DFT results

W2Ru4IrPt in Amm2 was studied in RPA@r2SCAN, where its enthalpy of mixing ΔH_mix from the Cmcm end members WRu2Ir and WRu2Pt equals -9.606 meV atom⁻¹.